Computed values

- Mg₃₅Se (space group Cm, #8): r2SCAN meta-GGA theoretical band gap 0.0 eV
- Ag₂CdGeS₄ (space group Pna2₁, #33), point defect P_S: the study of a defect (r2SCAN, against HSE06's band edges) defect formation energy at mid-gap under the most favorable growth conditions 1.11 eV
- ordered Mg₀.₅Cd₀.₅O (space group Pna2₁, #33): r2SCAN meta-GGA average volume per atom 14 Å^3/atom
- Fe3Pd4 (space group C2/m): r2SCAN meta-GGA B0 175 GPa
- ZrSi₇ (space group Cmcm, #63): r2SCAN meta-GGA E_f -0.1 eV/atom
- LaTaOF₆ (space group P2₁, #4): r2SCAN meta-GGA average volume per atom 17 Å^3/atom
- LiMg14Ni4TcO20 (space group P2/m): r2SCAN+U volumetric mass density 4.48 g/cc, decomposition energy (negative if stable) 30 meV per atom
- Fe₂Co (space group I4/mmm, #139): r2SCAN meta-GGA average energy of a set of vacancies 2.22 eV
- SrPa₂O₆ (space group P3̄1m, #162): HSE06 hybrid DFT theoretical Eg^dir 5.42 eV, theoretical band gap including spin-orbit coupling 4.86 eV
- PtTi₁₄As₇Te₁₄ (space group R3̄, #148): r2SCAN meta-GGA average volume per atom 23 Å^3/atom
- YNi₂Zn₃ (space group P6/mmm, #191): DFT (PBEsol) E_f -0.4 eV/atom
- CaNi₂As₂ (space group I4/mmm, #139): r2SCAN meta-GGA modulus of rigidity 46 GPa, Young's modulus 118 GPa